YPd2P2 (space group I4/mmm) was studied in DFT (LDA), where its bulk modulus B0 equals 160 GPa.
PdAg2Au2 (space group P-1) was studied in DFT (r2SCAN), where its bulk modulus B0 equals 136 GPa.
Within r²SCAN+rVV10, Pt2InTe3 (space group P-3m1) is found to have a bulk modulus B0 of 56 GPa.
Nb2Au3 (space group I4/mmm) was studied in r²SCAN+rVV10, where its bulk modulus B0 equals 189 GPa.
Heusler Ir2MnGa was studied in DFT (r2SCAN), where its bulk modulus B0 equals 238 GPa.
CaLa2S4 (space group I-42d) was studied in DFT (r2SCAN), where its bulk modulus B0 equals 67 GPa.
Within DFT (r2SCAN), olivine-type Ca2SiS4 is found to have a bulk modulus B0 of 46 GPa.
double perovskite Sr2MgUO6 was studied in r²SCAN+rVV10, where its bulk modulus B0 equals 125 GPa.
Zr2Ir (space group Pnma) was studied in DFT (r2SCAN), where its bulk modulus B0 equals 141 GPa.
Within DFT (r2SCAN), CoSi15(CN2)8N16 (space group P1) is found to have a bulk modulus B0 of 86 GPa.
Within DFT (r2SCAN), TcIr7 (space group Fm-3m) is found to have a bulk modulus B0 of 375 GPa.
Hf2In (space group I4/mcm) was studied in r²SCAN+rVV10, where its bulk modulus B0 equals 115 GPa.
Sr7Au5 (space group C2/m) was studied in DFT (r2SCAN), where its bulk modulus B0 equals 28 GPa.
Cd4MnTe5 (space group I-4) was studied in DFT (r2SCAN), where its bulk modulus B0 equals 40 GPa.
In the lab, LaSb (Fm-3m) shows a bulk modulus of 71.5 GPa. LaSb (space group P4/mmm) was studied in r²SCAN+rVV10, where its bulk modulus B0 equals 63 GPa.
TaNb2C3 (space group C2/m) was studied in DFT (r2SCAN), where its bulk modulus B0 equals 321 GPa.